Simulation summary

Ge1 Pt2 Si1 (Pm, no. 6) by GGA-PBE => mean distance from the Pt site to its first shell of neighbours 2.704 Å